Calculated properties

When the splitting of surface-bound N2H4 into 2 surface-bound NH2 fragments on the (111) face of rhodium already carrying 2.0 CH2CHCH2 per square nanometer (A = 1.01 nm²) is calculated with rev-vdW-DF2 (remark: this method missed its lab check on clean surfaces' barriers; any barrier to entering the layer is left out), the E_a,app (from the gas-phase reactant) is -0.87 eV.
When AlH(CH3)2(ads) → Al(CH3)2(ads) + H(ads) on IrAl(110) with mixed Al/Ir termination is calculated with RPBE//rev-vdW-DF2 (remark: it probably has a faster way to split), the E_a,app (from the gas-phase reactant) is -1.82 eV.
When the elementary step Al(CH2CHCH2)(CH3)2* → Al(CH2CHCH2)(CH3)* + CH3* on CoAl(110) with mixed Al/Co termination is calculated with optB88-vdW//rev-vdW-DF2 (remark: the same calculation in rev-vdW-DF2 missed its lab check; the path may not begin at the reactant's pose), the E_a,app (from the gas-phase reactant) is -2.14 eV.
When the reaction Ru(Me-amd)2(CO)2* → Ru(Me-amd)2(CO)* + CO* on Ru(0001) precovered with 12.6 Si per nm² (1.59 nm² cell, Me-amd: N,N'-dimethylacetamidinate) is calculated with r2SCAN+rVV10//rev-vdW-DF2 (remark: the same calculation in rev-vdW-DF2 missed its lab check on clean surfaces' barriers; the layer has a lower arrangement that the search missed; the surface itself rearranges; the layer rearranges into a lower form than its reference; the search may have missed a lower arrangement of the layer; DFT didn't follow the whole path), the E_a,app (from the gas-phase reactant) is -0.79 eV.
We ran RPBE//rev-vdW-DF2 on the reaction O2* → 2 O* on Ir(111) precovered with 1.9 acac per nm² (1.61 nm² cell, acac: acetylacetonate) (remark: the barrier may be too high, as the path starts above the reactants' lowest state; any barrier to entering the layer is left out; the top lies below the separated reactants or products) and found that its E_a,app (from the gas-phase reactant) is -0.92 eV.
We ran RPBE//rev-vdW-DF2 on CH3I(ads) → CH3(ads) + I(ads) on TiN(100) with mixed N/Ti termination and found that its E_a,app (from the gas-phase reactant) is 0.48 eV.
When the surface reaction SiH(CH3)3_ads → SiH(CH3)2_ads + CH3_ads over Mo(110) is calculated with RPBE//rev-vdW-DF2 (remark: it probably has a faster way to split), the E_a,app (from the gas-phase reactant) is 1.62 eV.
When the reaction Ti(CH3CH(CH3)O)4* → Ti(CH3CH(CH3)O)3* + CH3CH(CH3)O* on Si-terminated C49-TiSi2(021) (axes a < c < b) is calculated with RPBE//rev-vdW-DF2, the E_a,app (from the gas-phase reactant) is 0.87 eV.
We ran RPBE//rev-vdW-DF2 on Al(N(CH3)2)2(acac)* → Al(N(CH3)2)2* + acac* on the Al/Sc-terminated Al3Sc(111) surface (acac: acetylacetonate) (remark: DFT didn't follow the whole path) and found that its E_a,app (from the gas-phase reactant) is 1.21 eV.
We ran RPBE//rev-vdW-DF2 on the reaction chd* → cyclo[CH2CHCHCHCHCH]* + H* on Al-terminated Al3Ti(110) (chd: 1,3-cyclohexadiene) and found that its E_a,app (from the gas-phase reactant) is 1.23 eV.
We ran r2SCAN+rVV10//rev-vdW-DF2 on *MoOBr4 → *MoOBr3 + *Br on t-MoSi2(112) (tetragonal phase, Si-terminated) (remark: the same calculation in rev-vdW-DF2 missed its lab check; further bonds break past the saddle) and found that its E_a,app (from the gas-phase reactant) is -3.84 eV.
We ran rev-vdW-DF2 on the surface reaction SiI3N(C(CH3)(NCH3))(CH3)(ads) → SiI2N(C(CH3)(NCH3))(CH3)(ads) + I(ads) on RuSi(110) (CsCl structure type, Ru/Si termination) (remark: this method missed its lab check) and found that its E_a,app (from the gas-phase reactant) is -1.06 eV.
We ran optB88-vdW//rev-vdW-DF2 on SiClI3(ads) → SiI3(ads) + Cl(ads) on CoSi(100) with mixed Co/Si termination (remark: the same calculation in rev-vdW-DF2 missed its lab check) and found that its E_a,app (from the gas-phase reactant) is -1.85 eV.
We ran r2SCAN+rVV10//rev-vdW-DF2 on the reaction Cu(hfac)(vtms)* → Cu(CF3C(O)CC(CF3)O)(vtms)* + H* on Al-terminated θ-CuAl2(001) precovered with 15.9 Al per nm² (1.83 nm² cell, hfac: hexafluoroacetylacetonate, vtms: vinyltrimethylsilane, SiC5H12) (remark: the same calculation in rev-vdW-DF2 missed its lab check on clean surfaces' barriers; the barrier may be far too high, as the path may not begin at the reactant's lowest pose) and found that its E_a,app (from the gas-phase reactant) is -0.40 eV.
We ran r2SCAN+rVV10//rev-vdW-DF2 on the dissociation of SiI3N(C(CH3)(NCH3))(CH3)* into SiI2N(C(CH3)(NCH3))(CH3)* and I* on Si-terminated IrSi(011) (b < a < c setting) (remark: the same calculation in rev-vdW-DF2 missed its lab check) and found that its E_a,app (from the gas-phase reactant) is -1.70 eV.